First-principles data

Q: What does r²SCAN+rVV10 give for Cd$_{3}$MgSSe$_{3}$ (R3m, #160)?
A: The calculated smallest direct gap is 1.327 eV.

Task: estimate the rev-vdW-DF2 result for BiCsF$_{6}$Zn (P312, #149).
Answer: calculated smallest direct gap 4.653 eV

Q: What does r²SCAN+rVV10 give for Br$_{6}$Cs$_{2}$Pb (Fm$\bar{3}$m, #225)?
A: The calculated smallest direct gap is 0.450 eV.

Task: estimate the r²SCAN+D3(BJ) result for PtS$_{3}$Te$_{3}$Zr$_{2}$ (Cm, #8).
Answer: calculated smallest direct gap 0.312 eV

Task: estimate the HSE06 result for MgS$_{2}$Se$_{2}$Zn$_{3}$ (R3m, #160) (+1% uniaxial strain along [0001]).
Answer: calculated smallest direct gap 2.586 eV

Q: What does r²SCAN+D3(BJ) give for Br$_{6}$K$_{2}$Th (P$\bar{3}$1m, #162) (+2% uniaxial strain along [11-20], other dimensions held)?
A: The calculated smallest direct gap is 4.492 eV.

Q: What does AM05 give for 2H-SiC (P63mc) (-3% uniaxial strain along [0001])?
A: The calculated smallest direct gap is 3.667 eV.
Measurements on unstrained SiC (3C, F-43m) find a smallest direct gap of 6.0 eV (298 K).

Task: estimate the r²SCAN result for La$_{2}$MgO$_{6}$Zr (R$\bar{3}$, #148).
Answer: calculated smallest direct gap 4.861 eV

Task: estimate the HSE06 result for AlB$_{2}$GaN$_{4}$ (R3m, #160).
Answer: calculated smallest direct gap 5.041 eV

Q: What does HSE06 give for Ag$_{2}$HgS$_{3}$SeSn (Cm, #8) (+2% uniaxial strain along [010], other dimensions held)?
A: The calculated smallest direct gap is 0.857 eV, the energy relative to the unstrained cell is 2.238 meV/atom and the uniaxial stress, positive in tension is 1.500 GPa.

Task: estimate the rVV10 result for GeSeH2 (Cm) (on the lattice of GeSH2).
Answer: calculated smallest direct gap 2.442 eV

Task: estimate the PBEsol result for Li$_{2}$S$_{3}$Si (Cmc2$_{1}$, #36) (at 2 GPa).
Answer: calculated smallest direct gap 3.156 eV

Q: What does sX-LDA give for CsCaBN2 (I-4m2)?
A: The calculated smallest direct gap is 0.903 eV.

Task: estimate the optB88-vdW result for Sr3Ti2ZrO9 (P-3m1) (+1.2% biaxial strain in the (0001) plane).
Answer: calculated smallest direct gap 2.309 eV

Task: estimate the MS1 result for GeHf$_{3}$O$_{8}$ (Pmmm, #47).
Answer: calculated smallest direct gap 2.021 eV

Q: What does HSE06 give for Al$_{2}$BInN$_{4}$ (P$\bar{4}$2m, #111) (+3.6% uniaxial strain along [001], other dimensions held)?
A: The calculated smallest direct gap is 3.246 eV.